Calculated properties

formula & symmetry & system & method & remark & isotropic ¹⁷⁷Hf hyperfine coupling a [MHz] & axial ¹⁷⁷Hf hyperfine coupling b (A∥ = a + 2b) [MHz] \\
\hline
monoclinic HfO2 & P21/c & Mn on Hf's site, charge -2, spin 5/2, about C1 symmetry, nucleus: Hf with 7 O at 1.96 to 2.28 Å, 3.83 Å from the atom with the most spin & PBEsol on HSE06 geometries & hardly checked against measurements for such a metal; the isotropic part lacks core polarization & 3.07 & 0.15 \\
ordered Hf0.5Zr0.5O2 & Pc & vacancy–vacancy defect pair (V_Hf–V_O), polar orthorhombic phase, Hf and Zr in alternate (001) planes, charge -1, spin 1/2, on the O site with 2 Hf and 1 Zr at a mean 2.11 Å, about C1 symmetry, nucleus: Hf with 8 O at 2.05 to 2.70 Å, 2.7 Å from the atom with the most spin & PBEsol on HSE06 geometries & this charge is never the stable one; the isotropic part lacks core polarization & -6.42 & -0.22 \\
zircon-type HfSiO4 & - & boron at the silicon position (B_Si), charge 0, spin 1/2, about Cs symmetry, nucleus: Hf with 8 O at 2.08 to 2.37 Å, 2.37 Å from the atom with the most spin & DD-PBE0 on HSE06 geometries & the isotropic part lacks core polarization & -9.98 & -0.50 \\